First-principles data

At the DFT (PBEsol) level, cubic CaSnO₃ shows a lowest optical phonon at the zone centre (negative if imaginary) of -140.7 cm⁻¹.

According to PET-OMat-S (machine-learned potential), ZrTi3Fe2Al6 (R3m) has a transverse speed of sound in a polycrystal of 4.038 km/s and an elastic Debye temperature of 534.6 K.

According to HSE06+D3, monoclinic AuPS₂ (Pm) has a volume of 23.0 Å³ per atom.

According to r2SCAN meta-GGA, Cr2O (P-3m1) (remark: not the ground state; doubtful) has a density of states within about 0.2 eV of the Fermi level of 1.251 states/eV per atom and a mean Fermi velocity of 2.659 10⁵ m/s.

According to DFT (PBEsol), orthorhombic Al₂CoRh₃Ni₂ (Fmmm) (remark: doubtful: the cell and its end members may not have kept one structure) has an energy of mixing from AlCo2Ni and AlRh2Ni in the P4/mmm structure of 28.45 meV/atom.

At the r2SCAN meta-GGA level, HfZr3C4 (Pm-3m) (on the lattice of HfNb3C4) shows a calculated band gap of 0.00 eV.

At the r2SCAN meta-GGA level, cubic Cs₂SrCdCl₆ (Fm3̄m) (+1.6% biaxial (110) strain at constant perpendicular cell length) shows an energy relative to the unstrained cell of 3.216 meV/atom and a mean in-plane stress, positive in tension of 0.951 GPa.

At the optPBE-vdW level, tetragonal Sc₂IrSn (P4/mmm) shows a formation energy of -0.81 eV per atom.

At the HSE06 hybrid DFT level, rhombohedral Sr₄Te₃ (R3̄m) (under 2 GPa) shows a volume of 38.6 Å³ per atom.

According to r2SCAN+D3(BJ), tetragonal RbKMg₂Sb₂ (P4mm) has a volume of 32.3 Å³ per atom.

At the r2SCAN+rVV10 level, orthorhombic MgCdZn₂O₄ (Pmm2) shows a mean electron effective mass of 0.21 electron masses.

At the r2SCAN meta-GGA level, rhombohedral ZnCd₃Te₄ (R3m) (remark: without LO-TO splitting) shows a highest zone-center phonon frequency of 181 cm⁻¹.

According to HSE06 hybrid DFT, Pt2Cu5Ni (I4/mmm) (+2% biaxial strain in the (100) plane) has an energy relative to the unstrained cell of 8.454 meV/atom and a mean in-plane stress, positive in tension of 5.396 GPa.

At the r2SCAN+D3(BJ) level, Sc3VO4Br4 (Fmm2) (at 1.5 GPa) shows a lattice constant a of 7.002 Å, a lattice constant b of 7.739 Å, a lattice constant c of 16.69 Å, a density of 4.181 g/cm³, a mean distance to the nearest neighbour of 2.207 Å and a shortest distance from V to its first shell of neighbours of 1.978 Å.

At the r2SCAN meta-GGA level, orthorhombic HfTaNbC₂ (Imm2) ((001) in-plane biaxial strain of +2%) shows a density of states within about 0.2 eV of the Fermi level of 0.316 states/eV per atom, an energy relative to the unstrained cell of 17.54 meV/atom and a mean in-plane stress, positive in tension of 9.791 GPa.

At the r2SCAN meta-GGA level, rhombohedral Zn₅SSe₂Te₂ (R3m) shows a formation energy of -0.71 eV per atom.

According to HSE06 hybrid DFT, tetragonal CuAl₂AsS₂ (I4̄m2) (fixed CuGa₂AsS₂ cell) (remark: without LO-TO splitting) has a highest zone-center phonon frequency of 456 cm⁻¹.

At the MACE-MPA-0 (machine-learned potential) level, rhombohedral Cs₃Li₃P₂ (R3̄m) shows a bulk modulus of 18 GPa.

According to PET-OMat-S (machine-learned potential), hexagonal LaNiBi (P6₃/mmc) has a formation energy of -0.61 eV per atom.

According to optB88-vdW, monoclinic Li₂Ga₂S₂TeSe (C2) has a calculated band gap of 2.32 eV.

At the DFT-LDA level, monoclinic Rb₂Li₂SnO₄ (C2/m) shows a hole mass (harmonic mean over directions) of 1.947 m_e.

According to r2SCAN meta-GGA, monoclinic Cd₂AsP₃ (C2) has a hole mass (harmonic mean over directions) of 0.617 m_e, a highest zone-centre vibration of the computed cell of 443.8 cm⁻¹ and an energy of mixing from CdAs2 and CdP2 in the I4122 structure of 11.58 meV/atom.

According to DFT (PBEsol), monoclinic Ba₂MgCdZn₂Se₆ (C2/m) ((010) in-plane biaxial strain of +0.8%) has a lowest optical phonon at the zone centre (negative if imaginary) of 36.60 cm⁻¹, a mean electronic relative permittivity of 7.027 and a long-wavelength refractive index (mean over directions) of 2.651.

According to TASK, CsZn4BiAs2 (P4/mmm) (+2% uniaxial strain along [001], other dimensions held) has a calculated band gap of 0.40 eV.

According to HSE06 hybrid DFT, tetragonal MgAuCu₂ (I4̄m2) has a density of states within about 0.2 eV of the Fermi level of 0.240 states/eV per atom and a mean Fermi velocity of 13.48 10⁵ m/s.

At the PET-OMat-S (machine-learned potential) level, YCu3AgZn2 (Fmm2) shows a formation energy of -0.22 eV per atom.

According to r2SCAN meta-GGA, hexagonal TaMoC₂ (P6̄) has a density of states within about 0.4 eV of the Fermi level of 0.372 states/eV per atom.

At the r2SCAN meta-GGA level, tetragonal BaZrN₂ (P4/nmm) shows a volume of 18.3 Å³ per atom.

According to DFT (PBEsol), tetragonal Fe₂Co₃ (I4/mmm) has a density of states within about 0.2 eV of the Fermi level of 0.737 states/eV per atom, a spin polarisation near the Fermi level of -62.36 % and a largest spin moment on one atom of 2.635 μB.

At the HSE06 hybrid DFT level, YAu2Ge2 (I4/mmm) (at 6 GPa) (remark: without LO-TO splitting) shows a highest zone-center phonon frequency of 316 cm⁻¹.

According to rVV10, rhombohedral Ge₂BiSbSe₅ (R3m) has a volume of 27.6 Å³ per atom.

According to DFT (PBEsol), tetragonal CsPb₂F₅ (I4/mmm) (uniaxial strain ε = +1.6% along [100]) (remark: without LO-TO splitting) has a highest zone-center phonon frequency of 320 cm⁻¹.